Computed values

Task: estimate the r²SCAN result for NaAuS (Ccce).
Answer: formation energy relative to the convex hull 0.0 meV per atom, atomisation energy per atom 3.27 eV/atom, ρ_calc 6.06 g/cc and ΔE_f with SOC -0.779 eV/atom

Task: estimate the r2SCAN+rVV10 result for C₁₂H₁₂HoNaO₁₂ (C222₁).
Answer: ρ_calc 2.36 g/cc

Task: estimate the r2SCAN+rVV10 result for C₁₁H₁₅Cl₂N₂O₃Re (P2₁).
Answer: nearest-neighbour bond length d(N–H) 1.03 Å, nearest-neighbour bond length d(H–C) 1.08 Å, nearest-neighbour bond length d(C–O) 1.22 Å, nearest-neighbour bond length d(N–C) 1.35 Å, nearest-neighbour bond length d(Re–O) 1.68 Å and nearest-neighbour bond length d(Re–Cl) 2.33 Å

Q: What does HSE06 give for BaCuPdF₆ (C2)?
A: The computed E_gap is 4.10 eV.

Q: What does r²SCAN give for Zr₅RuSb₂ (I4/mcm)?
A: The average Bader volume of Zr is 17.3 Å^3, the average Bader volume of Ru is 24.4 Å^3 and the average Bader volume of Sb is 31.5 Å^3.

Q: What does r²SCAN give for Ba₂RhPt₄Sb₃ (P-4m2)?
A: The ρ_calc is 10.8 g/cc.

Q: What does r²SCAN give for Rb2CoRh2S4 (Fmmm)?
A: The average Bader volume of Rb is 27.2 Å^3, the average Bader volume of Co is 12.7 Å^3, the average Bader volume of Rh is 19.3 Å^3 and the average Bader volume of S is 26.4 Å^3.

Task: estimate the r²SCAN result for CaYPtGa (Amm2).
Answer: average Bader volume of Ca 14.5 Å^3, average Bader volume of Y 17.4 Å^3, average Bader volume of Pt 34.2 Å^3 and average Bader volume of Ga 28.3 Å^3

Q: What does r²SCAN give for RhPtZn₄Si₂ (P-6m2)?
A: The nearest-neighbour bond length d(Pt–Si) is 2.36 Å, the nearest-neighbour bond length d(Rh–Si) is 2.36 Å, the nearest-neighbour bond length d(Rh–Zn) is 2.60 Å and the nearest-neighbour spacing d(Zn–Zn) is 2.68 Å.

Q: What does r²SCAN give for Sr₆Mg₇ (R-3m)?
A: The average volume per atom is 35.9 Å³/atom.

Task: estimate the r²SCAN result for Mg₃IrO₆ (R-3).
Answer: band-gap shift per unit pressure -2.4 meV/GPa, computed V(dE_g/dV) 0.34 eV, computed direct-gap volume deformation potential a_V 0.18 eV, log-log slope of magnetic moment versus volume 0.14 and modulus of hydrostatic compression 144 GPa

Task: estimate the r2SCAN+U+rVV10 result for MnMo₂F₁₂ (P-1).
Answer: hole effective density of states (Nv) at 300 K 1.6e+21 cm^-3 and energy separation to the next valence band of the same spin 0.06 eV

Task: estimate the r2SCAN+rVV10 result for Cd₄ZnSe₅ (R3m).
Answer: hole eff. mass (ab plane) 0.62 m_e and hole eff. mass (c direction) 2.8 m_e

Task: estimate the r²SCAN result for Y₂FeRuSi₂ (P-4m2).
Answer: DOS(E_F) 0.47 per eV per atom

Q: What does r2SCAN with spin–orbit coupling give for C12H12Cl2N2Pt (C2/c)?
A: The magnitude of the valence-band spin splitting is 0.00 meV, the valence-band spin-splitting coefficient α is 0.00 eV Å, the spin splitting of the conduction band is 0.00 meV and the spin-splitting coefficient α for conduction electrons is 0.00 eV Å.

Q: What does r²SCAN give for Pm₃MgAlS₇ (P6₃)?
A: The splitting of the top two valence bands is 0.00 eV.

Task: estimate the HSE06 result for Hg₃(AsO₄)Cl (P2₁3).
Answer: computed minimum direct band gap 3.46 eV, computed band gap with SOC 3.32 eV and computed lowest direct energy gap with spin–orbit effects 3.43 eV

Task: estimate the r²SCAN result for ScZr₂Zn₅ (I4/mmm) (remark: metallic, and in good metals electrons carry most of the heat).
Answer: bulk-to-shear modulus ratio 2.37, speed of longitudinal sound waves 4.82 km/s, shear-wave speed c_s 2.50 km/s, average speed of sound 2.80 km/s, Debye temperature T_D 324 K and lower limit of lattice thermal conductivity 0.83 W/(m K)

Q: What does r²SCAN give for La₆SnSb (P4/mmm)?
A: The absorptive part of the interband relative permittivity at 0.5 eV is 62, the absorptive part of the interband relative permittivity at 0.75 eV is 57, the absorptive part of the interband relative permittivity at 1 eV is 49, the absorptive part of the interband relative permittivity at 1.25 eV is 30, the absorptive part of the interband relative permittivity at 1.5 eV is 18 and the absorptive part of the interband relative permittivity at 2 eV is 16.

Task: estimate the r2SCAN+rVV10 result for PdPt₂Te₆ (P-31m).
Answer: bulk modulus B_0 58 GPa

Task: estimate the r2SCAN+U result for SrGd₂Co₂O₇ (P2₁).
Answer: elastic tensor component C46 -0.1 GPa

Q: What does r2SCAN+rVV10 give for Au(SeO₃)Cl (P-1)?
A: The average Bader volume of Au is 18.0 Å^3, the average Bader volume of Se is 15.5 Å^3, the average Bader volume of Cl is 30.4 Å^3 and the average Bader volume of O is 13.5 Å^3.

Q: What does r2SCAN+rVV10 give for RbIn₃S₅ (P2/m)?
A: The m_e* is 0.50 m_e.

Q: What does r²SCAN give for Sc₁₂In₃Sn (P4/mmm)?
A: The bulk modulus B_0 is 67 GPa.